First-principles data

* AgVS2O8 (C2/m): r2SCAN largest local magnetic moment (spin contribution) 1.860 μB